First-principles data

Calculations on the gas-phase reaction Si(iPr)F3 → SiHF3 + propene with ωB97M-V//PBE0-D3(BJ) (remark: not checked against measurements) yield a heat of reaction at 298 K (ΔH, negative if exothermic) of 130.0 kJ/mol, a Gibbs free energy change of the reaction at 298 K and 1 bar of 81 kJ/mol, a Gibbs free energy change of the reaction at 500 K and 1 bar of 47 kJ/mol and a Gibbs free energy change of the reaction at 700 K and 1 bar of 14 kJ/mol.
Calculations on gaseous SiHFCl⁺ (singlet, cation of: chlorofluorosilyl radical) with ωB97X-D3(BJ) yield a vibrational zero-point energy of 0.357 eV.
Calculations on zinc and silicon co-doped Al0.75Sc0.25N, rocksalt phase, at 2.08% and 2.08% of the cation sites, respectively (stress-free, one quasi-random Al34Sc12SiZnN48 cell) with r2SCAN meta-GGA (remark: the same calculation in r2SCAN+rVV10 missed its lab check) yield an energy above the wurtzite phase of 223.7 meV per formula unit.
With r2SCAN with spin–orbit coupling + Boltzmann transport with a constant relaxation time, we obtain for orthorhombic LuAlB4 (space group Pbam, orthorhombic) (r2SCAN structure, axes c < a < b) (remark: the same calculation in r2SCAN missed its lab check on Hall coefficients for a constant mean free path; the mean Hall coefficient's sign depends on the scattering that is assumed; so anisotropic that a polycrystal's value can lie far from the mean) a weak-field ordinary Hall coefficient at 295 K with the magnetic field along the a axis of 4.05 ×10⁻¹⁰ m³/C, an ordinary low-field Hall coefficient RH for B ∥ b at 295 K (negative for electrons) of -2.31 ×10⁻¹⁰ m³/C, a RH (ordinary, B → 0, B ∥ c, T = 295 K, negative if electron-like) of -8.07 ×10⁻¹⁰ m³/C and an ordinary ⟨RH⟩ (295 K, B → 0, orientation average) of -2.11 ×10⁻¹⁰ m³/C.
Calculations on a substitutional Pt impurity (Pt_Si) in silicon (Si) (charge +1, 1 unpaired electron, no free-carrier scattering, 1e20 defects/cm³) with HSE06 (partly with r2SCAN force constants) + T-matrix and Boltzmann transport (remark: the same calculation in r2SCAN missed its lab check on dopants that give free carriers; leaves out scattering by the defect's spin or reorientation; rough, as its electronic state depends on the k-points) yield an average inverse relaxation time for phonon-defect scattering at 1 THz of 7.7 ns⁻¹, an average inverse relaxation time for phonon-defect scattering at 1.5 THz of 610 ns⁻¹, an average inverse relaxation time for phonon-defect scattering at 2 THz of 300 ns⁻¹, an average inverse relaxation time for phonon-defect scattering at 3 THz of 290 ns⁻¹, an average inverse relaxation time for phonon-defect scattering at 4 THz of 140 ns⁻¹ and an average inverse relaxation time for phonon-defect scattering at 6 THz of 130 ns⁻¹.
With r2SCAN meta-GGA, we obtain for a P atom occupying an O lattice site (P_O) in monoclinic IGZO (InGaZnO4) (space group P2/m, monoclinic) (Ga and Zn ordered in rows, charge +1, on the O site with 2 Ga at 1.90 Å and 2 Zn at 1.99 to 2.34 Å) (remark: such values missed their lab check, which had only other elements) an initial-state shift in Zn 2p core-electron binding energy (ΔCEBE) from its perfect-crystal value, for a single atom 2.1 Å from the defect center of 1.24 eV, a ΔEB(Ga 2p) relative to the perfect crystal (initial state, mean of 2 atoms 2.3 Å from the defect centre) of 0.28 eV, an initial-state shift in Zn 2p core-electron binding energy (ΔCEBE) from its perfect-crystal value, for a single atom 3.1 Å from the defect center of 0.70 eV, an initial-state shift in In 3d core-electron binding energy (ΔCEBE) from its perfect-crystal value, for a single atom 3.1 Å from the defect center of 0.41 eV, a ΔEB(In 3d) relative to the perfect crystal (initial state, mean of 2 atoms 3.9 Å from the defect centre) of 0.70 eV and an initial-state shift in Ga 2p core-electron binding energy (ΔCEBE) from its perfect-crystal value, for a single atom 4.3 Å from the defect center of 0.52 eV.
With r2SCAN+rVV10//rev-vdW-DF2, we obtain for the reaction MoO2(CH3)Br* → MoO2Br* + CH3* on Mo(321) (remark: this method puts whole depositions too far uphill) a surface reaction energy ΔE, each adsorbate in its own cell of -0.73 eV.
With DFT (PBEsol), we obtain for Sc on Mo's site in alpha-MoSi2 (space group I4/mmm) (remark: not checked against measurements) a relaxation volume of 6.2 Å^3, a formation energy sensitivity to equibiaxial tensile strain in the (001) plane, ∂E_form/∂ε of -76 meV/% and a formation energy change per unit tensile strain under [100] uniaxial stress of -28 meV/%.